Computed values

Compound; Symmetry; System; Method; Calculated E_g [eV]; experimental value
chalcopyrite CuAlSe2; -; under biaxial strain of +2% in the (100) plane, other dimensions fixed; HSE06 hybrid DFT; 2.11; unstrained CuAlSe2 (chalcopyrite, I-42d): band gap = 2.7 eV (direct)
B2NP; R3m; +3% equibiaxial strain in (10-10); GW (G₀W₀@HSE06); 1.08; -
Ti2TaGe; Fm-3m; on the lattice of Ti2TaSn; HSE06 hybrid DFT; 0.00; -
Ga4GeAs2Se; I-42m; -; PBEsol0; 1.97; -
SrCuBiS3; Cmcm; -; M05-2X; 4.61; -
Zn4SeS2Te; I-4; -2% equibiaxial strain in (100); DFT-LDA; 1.27; -
In4As3Sb; R3m; -1.5% biaxial strain in the (0001) plane; PBEsol+D3(BJ); 0.00; -
AuInSb; R-3m; -; v2-sregTM; 0.00; -